Calculated properties

At the r2SCAN+rVV10 level, hexagonal Hf1 S8 Sn4 Ta3 [P6_3/mmc] shows a shear modulus of 31 GPa and a Young's modulus of 81 GPa.
According to r2SCAN+rVV10, Sb8O8BrCl3F4 [P1] has a shear modulus of 12 GPa and a Young's modulus of 31 GPa.
According to r2SCAN+rVV10, rhombohedral Ba1 K2 Mo2 O8 [R3m] has a shear modulus of 22 GPa and a Young's modulus of 58 GPa.
According to r2SCAN+U, K6AlVO6 [Cm] has a shear modulus of 19 GPa and a Young's modulus of 50 GPa.
According to r2SCAN+U+rVV10, orthorhombic Ba2 Cu1 F6 [Cmce] has a shear modulus of 27 GPa and a Young's modulus of 71 GPa.
According to DFT-r2SCAN, orthorhombic Cs1 F2 Nb1 O2 [Amm2] has a shear modulus of 26 GPa and a Young's modulus of 67 GPa.
At the DFT-r2SCAN level, tetragonal Co4 Fe1 Ta1 [P4/mmm] shows a shear modulus of 98.7 GPa and a Young's modulus of 254 GPa.
At the DFT-r2SCAN level, rhombohedral Au1 Cs8 In8 Tl3 [R-3c] shows a shear modulus of 7 GPa and a Young's modulus of 17 GPa.
According to DFT-r2SCAN, orthorhombic Ca1 Ir1 Si1 [Pnma] has a shear modulus of 59 GPa and a Young's modulus of 153 GPa.
At the DFT-r2SCAN level, cubic Be1 Ir2 Pt6 Si3 [F-43m] shows a shear modulus of 85 GPa and a Young's modulus of 228 GPa.
At the DFT-r2SCAN level, hexagonal ordered Sr0.25Ca0.75GaSi [P-6m2] shows a shear modulus of 43 GPa and a Young's modulus of 104 GPa.
According to r2SCAN+rVV10, AgAlTeSe [I212121] has a shear modulus of 16 GPa and a Young's modulus of 44 GPa.
According to DFT-r2SCAN, orthorhombic Cd1 O7 Sb1 Sn1 Y1 [Imma] has a shear modulus of 94 GPa and a Young's modulus of 240 GPa.
According to r2SCAN+rVV10, rhombohedral In1 Li1 Te2 [R-3m] has a shear modulus of 24 GPa and a Young's modulus of 59 GPa.
At the r2SCAN+U level, monoclinic O3 Ti1 V1 [C2/m] shows a shear modulus of 80 GPa and a Young's modulus of 205 GPa.
At the DFT-r2SCAN level, Tl5TiF9 [Pmc21] shows a shear modulus of 10 GPa and a Young's modulus of 26 GPa.
At the DFT-r2SCAN level, Na3Li3As2 [P-3m1] shows a shear modulus of 23 GPa and a Young's modulus of 55 GPa.
According to DFT-PBEsol, orthorhombic B1 Os1 Ta1 W1 [Cmc2_1] has a shear modulus of 166 GPa and a Young's modulus of 426 GPa.
At the DFT-r2SCAN level, orthorhombic Al4 Au1 Sr1 [Cmcm] shows a shear modulus of 49 GPa and a Young's modulus of 120 GPa.
According to DFT-r2SCAN, cubic Al1 Fe4 Si3 [Im-3m] has a shear modulus of 169 GPa and a Young's modulus of 417 GPa.
At the DFT-r2SCAN level, orthorhombic B8 Mo1 Ru3 [Pmm2] shows a shear modulus of 228 GPa and a Young's modulus of 548 GPa.
At the DFT-r2SCAN level, tetragonal La1 O4 V1 [I4_1/a] shows a shear modulus of 48 GPa and a Young's modulus of 129 GPa.
According to DFT-r2SCAN, tetragonal ordered Hg0.75Zn0.25S [I-42m] has a shear modulus of 19 GPa and a Young's modulus of 51 GPa.
According to r2SCAN+rVV10, cubic Pb1 Pt1 S1 [P2_13] has a shear modulus of 56 GPa and a Young's modulus of 145 GPa.
At the DFT-r2SCAN level, LuPt2Ga2 [P-3m1] shows a shear modulus of 33 GPa and a Young's modulus of 92 GPa.
According to DFT-PBEsol, tetragonal Ag2 Cu1 Zn3 [P4/mmm] has a shear modulus of 28 GPa and a Young's modulus of 78 GPa.
At the DFT-r2SCAN level, tetragonal F1 K1 Nb1 O2 [P4/mmm] shows a shear modulus of 79 GPa and a Young's modulus of 201 GPa.
According to r2SCAN+rVV10, hexagonal Mg1 Na2 Si1 [P6_3/mmc] has a shear modulus of 26 GPa and a Young's modulus of 61 GPa.
According to r2SCAN+rVV10, monoclinic S2 Si1 [P2_1/c] has a shear modulus of 11 GPa and a Young's modulus of 28 GPa.
At the DFT-r2SCAN level, hexagonal Co3 Ge1 Mn3 P1 Si1 [P-6] shows a shear modulus of 100 GPa and a Young's modulus of 254 GPa.
According to DFT-r2SCAN, rhombohedral Al1 In1 Mg1 O8 Zn4 [R3m] has a shear modulus of 54 GPa and a Young's modulus of 146 GPa.
At the DFT-r2SCAN level, tetragonal Na1 S1 Sr1 [P4/nmm] shows a shear modulus of 16 GPa and a Young's modulus of 40 GPa.